First-principles data

DFT-PBEsol run on IrSi (Pnma, orthorhombic), randomly distributed substitutional Ir on Si sites, 6.0 per 100 lattice sites, or 12% of the Si sites (remark: a cell changed shape, which a film might not allow) finished: g(E_F), electronic density of states per atom at the Fermi level = 0.44 states/(eV atom)
rev-vdW-DF2 run on Cp adsorbed on Sc/Si-terminated ScSi(010) (axes c < a < b) finished: q_ads (Bader) = -0.72 e, adsorbate-induced work function change, one adsorbate per 1.16 nm² = 0.31 eV, highest harmonic wavenumber of the adsorbate = 3141 1/cm
HSE06 (relaxed in HSE06) run on one N atom replacing one O atom in amorphous In-Ga-Zn oxide (In:Ga:Zn atomic ratio 5:1:3), at an O site originally bonded to Ga at 1.92 Å, Zn at 2.14 Å, In at 2.26 Å, In at 2.28 Å (remark: a learned potential made the glass; not checked against measurements, and a related check on crystals missed; one site in one model) finished: defect correlation energy U_eff = -1.01 eV
r²SCAN on r²SCAN+rVV10 geometries run on hydroxylated m-ZrO2(-111) at a bridging OH coverage of 4.5 nm⁻², C atom (bonded to H, O and 2 C) of intact adsorbed iPrOH, coverage 0.75 per nm² (remark: a bond of the surface opens) finished: Bader charge on C in the ground state = 0.49 e, QTAIM charge of C in the presence of the core hole, including the hole's charge = -0.57 e, extra electrons in the adsorbate's Bader volumes with the core hole relative to the ground state (overestimate of charge transfer) = 0.16
DFT-r2SCAN run on wurtzite GaN with Sc on 33.3% of the cation sites, with the dopants filling whole columns along c, stress-free, Ga32Sc16N48 cell, single domain (remark: the same calculation in r2SCAN+rVV10 missed its lab check) finished: d33 = 9.5 pm/V, d31 = -3.8 pm/V, d15 = -3.3 pm/V, film piezoelectric modulus d33,f under substrate clamping, along c = 5.95 pm/V
LAK ΔSCF on r²SCAN geometries run on amorphous form of InGaZnO4, metal with a share of the trapped electrons at an O vacancy (charge 0) (remark: not checked against measurements; a learned potential made the glass; some sites may ionize in a larger cell; some sites include a lasting rearrangement of the glass) finished: ΔE_B(In 3d) relative to the In average in the defect-free film (mean of the 8 sites coordinated to 5 O) = -0.40 eV, ΔE_B(Zn 2p) relative to the Zn average in the defect-free film (mean of 23 sites where the atom is Zn) = -0.03 eV, Zn 2p XPS binding-energy shift from the element's average in the defect-free film (lowest of 23 sites occupied by Zn) = -0.78 eV, ΔBE(Zn 2p) relative to the Zn mean in the defect-free film (max of 23 Zn sites) = 0.62 eV, 1-standard-deviation spread of the Zn 2p XPS chemical shift over the 23 sites at which that atom is zinc = 0.35 eV, ΔE_B(Zn 2p) relative to the Zn average in the defect-free film (mean of the 3 sites coordinated to 2 O) = 0.24 eV
rev-vdW-DF2 run on bare (0001)-oriented ruthenium surface, ordered monolayer of the phosphonic acid C10H6F17O3P (R-PO(OH)2 → RPO3* + H2, R = 1H,1H,2H,2H-perfluorodecyl), 2.65 molecules per nm², 1 per cell (remark: not checked against measurements) finished: average reaction energy per adsorbate (uncoated surface and gas as reference, negative = favourable) = -2.50 eV, area-normalized reaction energy with respect to the uncoated substrate and the vapor (negative values favorable) = -6.6 eV/nm², work function Φ of the uncoated substrate = 5.35 eV
rev-vdW-DF2//r²SCAN+rVV10 run on Pd(110) slab, initially bare, with Cl surface coverage of 1.2 atoms per square nanometre, reaction 1/2 Cl2(g) → Cl(surface), 0.86 nm² cell (remark: r2SCAN+rVV10 missed its lab check; its electronic state is in doubt; r2SCAN+rVV10's magnetism here may be an artefact) finished: mean reaction energy between zero coverage and this coverage = -1.96 eV
DFT-r2SCAN run on Pt (Fm-3m, cubic), in shear on (111) along [1-10], other stresses relaxed (remark: not checked against measurements; a lower, probably false magnetic state was set aside; so low a stress is rough, and there may be a later peak; sensitive to the electronic smearing) finished: engineering shear strain γ_m corresponding to the stress maximum = 4.4 %
HISS run on monoclinic HfO2 (P21/c), Na on Hf's site, net spin 1 μB at charge 0 and 0 μB at charge -1, in a metastable form at charge 0 (remark: such barriers missed their lab check, and real ones can be far lower) finished: classical activation energy for electron capture at charge 0, from the CC diagram = 2.11 eV, Marcus-theory energy barrier to electron capture, initial charge 0 = 1.79 eV
RPBE//rev-vdW-DF2 run on reaction Ta(N(CH3)2)3N* → Ta(N(CH3)2)2N* + N(CH3)2* on N-terminated ε-TaN(10-11) finished: reaction barrier measured from the adsorbed reactant = 0.26 eV
B2GP-PLYP-D3(BJ)//ωB97X-D3(BJ) run on the gas-phase dissociative ionization e⁻ + BH2(OtBu) → BH(OtBu) + H⁺ + 2 e⁻ (remark: not checked against measurements) finished: thermodynamic threshold energy at 0 K = 17.89 eV